{"compound": "Hf2CN (010) surface", "space_group": "#59", "system": "thickness t = 9.2 Å", "method": "r²SCAN", "DOS near EF (about ±0.2 eV) [states/eV per atom]": 0.111}
{"compound": "Sn2CuPt", "space_group": "#164", "method": "GGA-PBEsol", "DOS near EF (about ±0.2 eV) [states/eV per atom]": 0.349, "mean Fermi velocity ⟨vF⟩ [10⁵ m/s]": 9.360}
{"compound": "CuCo (100) surface", "space_group": "#12", "system": "thickness t = 8.2 Å", "method": "GGA-PBE", "DOS near EF (about ±0.2 eV) [states/eV per atom]": 1.024, "spin polarization around the Fermi energy [%]": -66.39, "highest spin moment of any atom [μ_B]": 1.722}
{"compound": "Hf2S (dihafnium sulfide)", "space_group": "#194", "system": "(10-10) slab, thickness t = 8.8 Å", "method": "vdW-DF-cx", "DOS near EF (about ±0.2 eV) [states/eV per atom]": 0.888}
{"compound": "Pt3S2Se4 (010) surface", "space_group": "#12", "system": "thickness t = 3.7 Å", "method": "GGA-PBE", "DOS near EF (about ±0.2 eV) [states/eV per atom]": 0.370}
{"compound": "NiCoSi4 (101) surface", "space_group": "#123", "system": "thickness t = 6.2 Å", "method": "GGA-PBE", "remark": "doubtful", "DOS near EF (about ±0.2 eV) [states/eV per atom]": 0.225}
{"compound": "BiNa (110) surface", "space_group": "#123", "system": "thickness t = 9.6 Å", "method": "GGA-PBEsol", "DOS near EF (about ±0.2 eV) [states/eV per atom]": 0.367}
{"compound": "1T-nickel ditelluride (10-10) surface", "system": "thickness t = 16.6 Å", "method": "GGA-PBEsol", "remark": "doubtful", "DOS near EF (about ±0.2 eV) [states/eV per atom]": 0.579}